Calculated properties

At the LDA level, OP₂Zr₆ (space group C2/m) shows a total magnetic moment per atom of 0.00 μB/atom.
According to r²SCAN, the (303̄1) face of Au₃La (space group P6₃/mmc) has a surface energy of 0.80 J m⁻².
According to r²SCAN+rVV10, SeZr₂ (space group P6₃/mmc) has an E_form of -1.04 eV/atom.
According to r²SCAN+rVV10, PtScZn (space group Cmcm) has a calculated VBM–CBM gap of 0.00 eV.
At the RPBE level, As₂Cu₄Sr (space group R3̄m) (remark: −1.25 eV and +0.19 eV on other faces) shows an O adsorption energy (RPBE) of 0.18 eV.
At the r²SCAN level, MgZrAl2 (space group P4/mmm) shows a mean atomic volume of 18.3 Å³/atom.
At the r²SCAN level, Sc2SeS2 (space group Immm) shows a bulk modulus B_0 of 61 GPa.
At the r²SCAN level, the Cuᵢ defect in NiSi₆₄ (space group R3̄m) shows a ΔV on adding one Cu atom of 6.5 Å^3 and a difference in total cell magnetic moment (with minus without one interstitial Cu atom) of 0.00 μB.
At the r²SCAN level, the (110) surface of B2 FeCo (space group Pm-3m) shows an oxygen adsorption energy calculated with the r²SCAN functional of -0.87 eV.
At the r²SCAN level, antiperovskite AlNTi₃ shows a γ (most stable face and termination) of 1.71 J m⁻² and a work function Φ for the most stable facet and termination of 4.04 eV.
According to HSE06, AgCdAsO4 (space group Pnma) has a calculated lowest direct bandgap of 2.46 eV.
According to RPBE, the (110) face of full-Heusler MnRu₂Si has a H adsorption energy (RPBE) of -0.568 eV.